First-principles data

crystal & functional & remark & calculated Tauc gap [eV] & refractive index at 633 nm \\
\hline
non-crystalline Hf$_{0.68}$Lu$_{0.32}$O$_{0.74}$N$_{0.74}$ & r2SCAN with HSE06's shift & a learned potential made the glass & 3.36 & 2.409 \\